With PBEsol on HSE06 geometries, we obtain for Cr_i–Sn_Si in silicon (Si) (charge +1, spin 5/2, about C2v symmetry, nucleus: Si with 4 Si at 2.33 to 2.35 Å, 4.8 Å from the atom with the most spin, mean of 2 alike) a net spin on the atom (in its Voronoi cell) of 0.021 electrons.

With DD-PBE0 on HSE06 geometries, we obtain for N_O–N_O in sinoite (disilicon dinitride oxide) (charge +1, spin 1/2, about Cs symmetry, nucleus: Si with 4 N at 1.69 to 1.84 Å, 1.84 Å from the atom with the most spin, mean of 2 alike) a net spin on the atom (in its Voronoi cell) of 0.004 electrons.

With DD-PBE0 on HSE06 geometries, we obtain for vanadium substituting for silicon adjacent to scandium substituting for silicon in 4H-silicon carbide (4H polytype, charge +1, spin 1/2, on the quasi-cubic site of Si and the quasi-cubic site of Si, about C1 symmetry, nucleus: V with 4 C at 1.83 to 1.93 Å, part of the defect, 5.13 Å from the atom with the most spin) a net spin on the atom (in its Voronoi cell) of -0.005 electrons.

Calculations on Y_Zr–F_O in zirconium silicate (ZrSiO4) in I4_1/amd, No. 141 (charge +1, spin 1/2, about C1 symmetry, nucleus: Y with 7 O at 2.15 to 2.62 Å and 1 F at 2.34 Å, part of the defect, 2.62 Å from the atom with the most spin) with PBEsol on HSE06 geometries yield a net spin on the atom (in its Voronoi cell) of 0.002 electrons.

Calculations on the point defect Co_Ge in germanium (Ge) (at the measured lattice, charge 0, spin 1/2, about C3v symmetry, nucleus: Ge with 4 Ge at 2.44 to 2.46 Å, 3.99 Å from the atom with the most spin, mean of 3 alike) with HSE (remark: may be spin-contaminated) yield a net spin on the atom (in its Voronoi cell) of -0.002 electrons, a net s spin on the atom (in its PAW sphere) of 0.002 electrons and a net p spin on the atom (in its PAW sphere) of -0.006 electrons.

Calculations on Y_Hf–Ti_Hf in hafnium silicate (HfSiO4) in I4_1/amd, No. 141 (charge 0, spin 1/2, about C1 symmetry, nucleus: Hf with 8 O at 2.08 to 2.69 Å, 4.74 Å from the atom with the most spin) with DD-PBE0 on HSE06 geometries yield a net spin on the atom (in its Voronoi cell) of 0.001 electrons.

Calculations on N_i–Zr_Hf in monoclinic hafnium oxide (charge +2, spin 1/2, about C1 symmetry, nucleus: Hf with 7 O at 2.03 to 2.43 Å, 3.28 Å from the atom with the most spin) with HSE yield a net spin on the atom (in its Voronoi cell) of 0.007 electrons, a net p spin on the atom (in its PAW sphere) of 0.001 electrons and a net d spin on the atom (in its PAW sphere) of 0.005 electrons.

Calculations on Fe on Ga's site next to Sc on Ga's site in wurtzite GaN in P63mc (charge +1, spin 2, about C1 symmetry, nucleus: Sc with 4 N at 2.04 to 2.13 Å, part of the defect, 3.2 Å from the atom with the most spin) with HSE yield a net spin on the atom (in its Voronoi cell) of 0.002 electrons, a net s spin on the atom (in its PAW sphere) of 0.001 electrons, a net p spin on the atom (in its PAW sphere) of -0.001 electrons and a net d spin on the atom (in its PAW sphere) of 0.001 electrons.

Calculations on the point defect Ni_Sn in rutile tin dioxide in P4_2/mnm, No. 136 (charge -1, spin 3/2, about D2h symmetry, nucleus: Ni with 6 O at 2.00 to 2.03 Å, part of the defect and with the most spin) with PBEsol on HSE06 geometries (remark: the ground state is unsure) yield a net spin on the atom (in its Voronoi cell) of 1.907 electrons.

With HSE, we obtain for Sn_Zn–Mg_Zn in zinc oxide (ZnO) (charge +1, spin 1/2, about Cs symmetry, nucleus: Sn with 4 O at 2.02 to 2.03 Å, part of the defect and with the most spin) (remark: probably depends on the cell's size) a net spin on the atom (in its Voronoi cell) of 0.188 electrons, a net s spin on the atom (in its PAW sphere) of 0.196 electrons, a net p spin on the atom (in its PAW sphere) of -0.012 electrons, a net d spin on the atom (in its PAW sphere) of -0.002 electrons and a net f spin on the atom (in its PAW sphere) of 0.024 electrons.

With DD-PBE0 on HSE06 geometries, we obtain for N on P's site next to P on In's site in zinc-blende InP in F-43m (charge +1, spin 1/2, about C3v symmetry, nucleus: In with 4 P at 2.54 to 2.61 Å, 7.05 Å from the atom with the most spin, mean of 3 alike) (remark: this charge is never the stable one) a net spin on the atom (in its Voronoi cell) of 0.004 electrons.

With r²SCAN on HSE06 geometries, we obtain for the point defect Cr_Al in corundum (alumina) (charge +1, spin 1, about C1 symmetry, nucleus: Al with 6 O at 1.83 to 2.02 Å, 2.83 Å from the atom with the most spin) a net spin on the atom (in its Voronoi cell) of 0.001 electrons.

With r²SCAN on HSE06 geometries, we obtain for the point defect Mn_Hf in HZO (HfZrO4) in Pc, No. 7 (polar orthorhombic phase, Hf and Zr in alternate (001) planes, charge -1, spin 2, about C1 symmetry, nucleus: Mn with 6 O at 1.93 to 2.44 Å, part of the defect and with the most spin) a net spin on the atom (in its Voronoi cell) of 3.809 electrons.

Calculations on the point defect S_Si in zinc-blende SiGe (an ordered alloy, charge +1, spin 1/2, about Td symmetry, nucleus: Ge with 4 Si at 2.40 Å, 6.69 Å from the atom with the most spin, mean of 12 alike) with PBEsol on HSE06 geometries yield a net spin on the atom (in its Voronoi cell) of 0.001 electrons.

Calculations on W on In's site next to a vacancy of In in InGaZnO4 in P2/m (Ga and Zn ordered in rows, charge -1, spin 1/2, on the In site with 6 O at a mean 2.19 Å and the In site with 6 O at a mean 2.19 Å, about C1 symmetry, nucleus: W with 6 O at 1.81 to 2.16 Å, part of the defect and with the most spin) with r²SCAN on HSE06 geometries (remark: sensitive to the k-mesh) yield a net spin on the atom (in its Voronoi cell) of 0.741 electrons.

With HSE, we obtain for H_i–Y_Zr in monoclinic zirconia in P2_1/c, No. 14 (charge +1, spin 1/2, about C1 symmetry, nucleus: Y with 7 O at 2.16 to 2.47 Å, part of the defect, 2.47 Å from the atom with the most spin) (remark: a lower, rearranged state exists) a net spin on the atom (in its Voronoi cell) of 0.006 electrons, a net p spin on the atom (in its PAW sphere) of 0.007 electrons, a net d spin on the atom (in its PAW sphere) of 0.003 electrons and a net f spin on the atom (in its PAW sphere) of 0.003 electrons.